Computed values

crystal	symmetry	case	method	remark	result
N_O defect in a-Ga-Zn-O (Ga/Zn = 1/1)	-	average over 7 sites with 2 Ga and 1 Zn in the first shell of the replaced oxygen	HSE06	a learned potential made the glass; not checked against measurements, and a related check on crystals missed; a single hole may be bound too weakly	effective electron–electron correlation energy U 0.56 eV
ZrSi2	Cmcm, orthorhombic	suspended (110)-oriented film, 0.48 nm in thickness,, 8-layer slab, Si-terminated on both sides, outermost Si–Si interlayer spacing 0.37 Å before relaxation, transport along [1-10] at 300 K	r2SCAN	not checked against measurements; partly reconstructed from the ideal cut	ballistic conductance per unit width for a Fermi level shift of -0.2 eV 1.84 G₀/nm; ballistic conductance per unit width for a Fermi level shift of -0.1 eV 1.95 G₀/nm; ballistic conductance per unit width for a Fermi level shift of +0.1 eV 2.10 G₀/nm; ballistic conductance per unit width for a Fermi level shift of +0.2 eV 2.17 G₀/nm